First-principles data

revPBE+D3 run on Na3As-type Rb3Sb, uniaxial [1-100] strain of -1.5% finished: volume per atom = 51.4 Å^3/atom